* Ca₃PdGa₃Ge₂ (P31m, #157), Si-for-Ge substitution, substituted fraction x = 1/6: optB88-vdW average DOS within approximately ±0.4 eV of the Fermi level 0.358 states/eV per atom
* V₅Ga₃ (I4̄m2, #119), neutral vanadium vacancy (next to 6 Ga and 6 V), 32-atom host supercell: hybrid DFT (HSE06) average DOS within approximately ±0.4 eV of the Fermi level 0.462 states/eV per atom
* Y3Cu4Si2 (C2/m), (001) surface, 7.7 Å film: HISS (remark: doubtful: it includes the strain energy of another functional's geometry) surface energy γ 1.20 J/m^2
* Ca₄LaSe₅ (I4/mmm, #139), (001) face, 14.8 Å thick: DFT (r2SCAN) surface energy γ 0.46 J/m^2